1. bare (001) surface of C54-TiSi2, C atom (in CF; bonded to F, and to 2 Si and 2 Ti of the surface) of reacted CF2 (split into CF (on Si and Ti) and F (on Ti)), at a coverage of 0.64/nm²: r2SCAN ΔSCF on r2SCAN+rVV10 geometries (remark: its lab check passed, but had no case like this; the thin slab distorts; the surface is metastable, as it has a lower form; other products may be lower) binding energy of the C 1s photoemission line (zero at the Fermi level, calibrated using one measured line) 284.72 eV
2. Sb_4 cluster on the clean ZrN(100) surface, most stable configuration found, no reaction with the surface: RPBE (remark: the same calculation in r2SCAN+rVV10 missed its lab check) Eb = [n E_adatom/slab − E_cluster/slab − (n − 1) E_slab]/n 0.15 eV, Eb = (E_slab + n E_atom − E_cluster/slab)/n 2.73 eV, E_frag (2 + 2 atoms, fragments adsorbed) 0.97 eV
3. the second intermediate in the aqueous cleavage of the Si-Si bond of SiH3-SiH3 (a cluster model of silicon) by OH⁻, 2 further explicit waters, etchant at 1 mol/L, associative path; at this point: with the bond broken and a new group on the center: B3LYP-D4/C-PCM length of the Si–Si bond to the leaving group 4.083 Å, Si-O bond length (entering group) 1.658 Å, angle θ between the newly formed bond and the bond to the leaving group (LG) 50 degrees
4. a-SiO2 on a-InGaZnO4 (model 2), Si atom (bonded to 4 O at 1.61 to 1.64 Å; 6.1 Å from the defect's centre; 1.1 Å into the amorphous SiO2 from the interface) at an O vacancy with added H (charge +3; 0.6 Å into the amorphous InGaZnO4 from the interface) in a stack: PBEsol ΔSCF on HSE06 geometries (remark: atoms' shifts narrowly missed their lab check; one small model of the interface; includes a wider rearrangement of the stack; atoms move off their sites; the passivant doesn't stay bonded at the defect; the frozen core made Si's shifts 12% too large in test molecules) change in the same atom's Si 2p binding energy on introducing the defect 0.82 eV, Si 2p core-level shift in the initial-state approximation, with respect to the same atom in the absence of the defect 0.66 eV, final-state relaxation contribution to the Si 2p BE shift vs. the same atom with no defect 0.16 eV